Task: estimate the r²SCAN+D3(BJ) result for Sr₂CaCl₆ (Immm).
Answer: energy of formation -2.85 eV per atom

Q: What does hybrid DFT (HSE06) give for CaCuTe₂ (P4/mmm) (using the CaAgTe₂ cell parameters)?
A: The calculated band gap is 0.00 eV.

Task: estimate the OFR2 result for Co₂PtNiSi₂ (P-4m2).
Answer: energy of formation -0.41 eV per atom

Q: What does DFT-PBEsol give for RuNiCo₄ (C2/m)?
A: The lowest optical phonon at the zone centre (negative if imaginary) is -88.04 cm⁻¹.

Q: What does r²SCAN+rVV10 give for Ti₃S₅Se (R3)?
A: The volume is 19.8 Å³ per atom.

Q: What does EAM (force field) give for MoPt5Cu4 (P4/mmm)?
A: The elastic constant C44 is 76.88 GPa, the Poisson's ratio (Hill average) is 0.383, the longitudinal speed of sound in a polycrystal is 3.984 km/s, the transverse speed of sound in a polycrystal is 1.738 km/s and the elastic Debye temperature is 245.9 K.

Task: estimate the HISS result for NbAgCu₄ (F-43m).
Answer: volume 13.5 Å³ per atom

Q: What does r²SCAN+D3(BJ) give for Sc₂GeI₂ (R-3m)?
A: The volume is 28.2 Å³ per atom.

Task: estimate the DD-r²SCANH result for CsBr₃ (R-3m).
Answer: calculated smallest direct gap 5.599 eV

Q: What does HSE06+BSE give for cubic KNbO₃?
A: The median energy of the optical transitions is 5.264 eV.

Q: What does DFT (r2SCAN) give for Ga5NAs3Bi (R3m)?
A: The density is 6.001 g/cm³, the mean distance to the nearest neighbour is 2.335 Å, the lattice constant a is 3.948 Å, the lattice constant c is 48.98 Å and the mean distance from the Bi site to its 4 nearest neighbours is 2.654 Å.

Q: What does hybrid DFT (HSE06) give for NaCuBrI (P3m1) (using the AgCuBrI cell parameters)?
A: The calculated band gap is 2.97 eV.

Task: estimate the DFT-PBEsol result for Sr₂FeWSe₆ (Fm-3m).
Answer: net moment 0.39 μB per atom

Task: estimate the DFT-PBEsol result for CoIn₃ (P4₂/mnm) (-1.6% (100) biaxial strain).
Answer: density of states within about 0.4 eV of the Fermi level 0.411 states/eV per atom, energy relative to the unstrained cell 5.441 meV/atom and mean in-plane stress, positive in tension -2.761 GPa

Q: What does LC-ωPBE give for CsTaAs₂O₈ (C2/m)?
A: The calculated band gap is 10.81 eV.

Task: estimate the DFT-PBEsol result for FeCo5Pd (R3m) (-1.6% uniaxial strain along [11-20]).
Answer: net moment 1.58 μB per atom

Task: estimate the DFT (r2SCAN) result for NbSb (P2₁3).
Answer: energy of formation -0.23 eV per atom

Task: estimate the DFT-PBEsol result for SrCaPd2O6 (Amm2) (remark: doubtful).
Answer: hole mass (harmonic mean over directions) 2.206 m_e

Q: What does DFT-PBEsol give for Ba2AcLaO4I2 (Cm)?
A: The energy relative to the Amm2 order with 53% unlike pairs is -2.636 meV/atom.

Q: What does DFT-PBEsol give for RhAl₅ (P4/mmm)?
A: The bulk modulus is 105 GPa.

Q: What does DFT-PBEsol give for wolframite-type NiMoO4 (P2/c) (spins up-up-down)?
A: The mean distance to the nearest neighbour is 1.867 Å.

Task: estimate the r²SCAN+D4 result for AgAl3Bi2Se2 (P-4m2) (remark: doubtful: the gap is so narrow that the bands may be crossed or inverted).
Answer: calculated band gap 0.14 eV

Task: estimate the rev-vdW-DF2 result for Nb₂MoS₂Se₄ (P3m1).
Answer: energy of formation -0.87 eV per atom

Task: estimate the DFT-PBEsol result for Ca₃Hg₂As₄ (C2/m) (using the Ca₃Zn₂As₄ cell parameters).
Answer: elastic Debye temperature 264.1 K

Task: estimate the BEEF-vdW result for Ti₃Mo₃CN₂ (P31m) (using the Zr₃Ti₃CN₂ cell parameters).
Answer: density of states within about 0.2 eV of the Fermi level 0.454 states/eV per atom

Q: What does DFT (LDA) give for HfSSe (P6₃mc) (uniaxial strain ε = -0.75% along [1-100])?
A: The volume is 22.3 Å³ per atom.

Task: estimate the PET-MAD-S 1.6 (machine-learned potential) result for Y2ZrIr3 (P4/mmm).
Answer: energy of formation -0.92 eV per atom

Task: estimate the PET-MAD-S 1.6 (machine-learned potential) result for HfMoCN (R3m) (remark: without LO-TO splitting).
Answer: top optical phonon 638 cm⁻¹

Q: What does DFT-PBEsol give for Na₂LiWO₃Cl₃ (R3)?
A: The energy of formation is -1.86 eV per atom.

Task: estimate the MACE-MPA-0 (machine-learned potential) result for YSc₄InN₆ (P3m1) (remark: without LO-TO splitting).
Answer: top optical phonon 600 cm⁻¹

Q: What does HSE12 give for Mn₂C (Pnnm) (parallel spins)?
A: The calculated band gap is 0.00 eV.

Task: estimate the PET-MAD-S 1.6 (machine-learned potential) result for Cd₂Zn₂S₃Se (P3m1) (remark: without LO-TO splitting).
Answer: top optical phonon 333 cm⁻¹